Simulation summary

* ilmenite-type ZnGeO3(11-20) (R-3), 10.1-Å-thick slab: LDA ionization potential (IP) 7.54 eV
* Cs2SiF6(110) (Fm-3m), 9.4-Å-thick slab: GGA-PBE ionization potential (IP) 7.61 eV